Simulation summary

ωB97M-V//r2SCAN+rVV10 gives the reaction O-H* + Hf(OtBu)4 → O-Hf(OtBu)3* + tBuOH (Hf(OtBu)4 = tetrakis(tert-butoxo)hafnium) at a full inhibitor layer of trimethoxy(propyl)silane (bound by Si(nPr)(OMe)3 + H* → SiC5H13O2* + CH4O; 2.5 per nm²), less one molecule per cell, on OH-terminated amorphous HfO₂ (6.7 OH nm⁻²) (1.19 nm² cell) (remark: not checked against measurements; from a constrained structure, not a true saddle; one patch of a glass that a learned potential made; the top may be a constrained point on the way into the layer) an apparent activation energy relative to the separated reactants of -0.31 eV and a TS energy on the inhibited surface relative to that on the uninhibited surface, each at its best site of 1.82 eV. r2SCAN gives an O atom (bonded to 1 Ga and 2 Zn; 3.90 Å from the defect) at interstitial H (charge -1; as a hydroxyl; nearest metals Ga at 2.4 Å, Zn at 2.4 Å, Zn at 2.7 Å, Zn at 3.1 Å and Zn at 3.2 Å) in amorphous Ga-Zn oxide (Ga:Zn = 1:1) (remark: not checked against measurements; a learned potential made the glass; metals trap two of the electrons, and in HSE06 such forms are almost never as stable as charge +1; includes a lasting rearrangement of the glass; without the cell's charged background, about 0.2 eV higher per unit of positive charge; with the core hole its sign may differ) an O 1s BE shift (initial state only) vs. mean O BE of the defect-free film of 0.03 eV and a change in the atom's initial-state O 1s binding energy on introducing the defect of 0.04 eV.